We ran PBE0-D3(BJ) on r2SCAN+rVV10 geometries on the reaction Si-N + NH3 → Si-NH2 + H-N of one molecule with one Si-N bond in H-containing amorphous SiBCN (8 at.% H, simulated as Si₂₈B₂₄N₅₄C₈H₁₀) (attack on Si bonded to 4 N, cleaving one typical 1.75 Å bond to N that links 3 Si, at 99° and 125° to that bond) (remark: the glass is a bond-switching model; this glass's gap and easiest reactions may be those of defects; the attacked bond doesn't fully break; the search may have missed a lower form) and found that its calculated gap of the cell at Γ (in the product) is 3.79 eV.

When the reaction Si-C + HF → Si-F + H-C of one molecule with one Si-C bond in amorphous SiCN:H dielectric whose H atomic fraction is 39% (represented by Si₃₆N₂₂C₂₈H₅₄) (site selected as typical, Si–C distance 1.89 Å, first shell of 3 N and 1 C for the attacked Si, 2 H and 2 Si for the leaving C, Si–C–neighbor angles 107°, 110°, 115°) is calculated with r2SCAN+rVV10 (remark: the glass is a bond-switching model), the calculated gap of the cell at Γ (before the molecule comes) is 3.89 eV, the calculated gap of the cell at Γ (with the molecule beside it, before it reacts) is 3.92 eV, the calculated gap of the cell at Γ (at the transition state) is 3.69 eV and the calculated gap of the cell at Γ (in the product) is 3.88 eV.